Q: What does r²SCAN+rVV10 give for the (10-14) surface of Zr2NiAl3 [R-3m]?
A: The specific surface energy is 2.24 J/m².

Q: What does DFT-r2SCAN give for the (001) surface of β-CdP2 [P43212]?
A: The specific surface energy is 0.49 J/m².